Computed values

compound & space group & functional & remark & volume [Å³ per atom] \\
\hline
Li2CaI4 & C2/m & DFT (r2SCAN) & - & 37 \\
Na2PdH4 & I4/mmm & hybrid DFT (HSE06) & - & 13 \\
MoIr$_{3}$Co$_{2}$ intermetallic & P$\bar{1}$, triclinic & DFT (r2SCAN) & doubtful & 13 \\
ruthenium iridium silicide (Ru$_{2}$IrSi$_{3}$) & P4/mmm, tetragonal & r2SCAN+SOC & - & 13 \\
AgZn$_{4}$ intermetallic & Immm, orthorhombic & PET-OMat-S (machine-learned potential) & - & 16 \\
strontium ruthenium lead oxide (SrRuPb$_{2}$O$_{6}$) & P2$_{1}$/c, monoclinic & SevenNet-l3i5 (machine-learned potential) & - & 15 \\
beryllium mercury telluride (BeHg$_{3}$Te$_{4}$) & P$\bar{4}$3m, cubic & DFT (r2SCAN) & - & 32 \\
EuMgAl$_{3}$ intermetallic & F222, orthorhombic & SCAN+rVV10 & - & 22 \\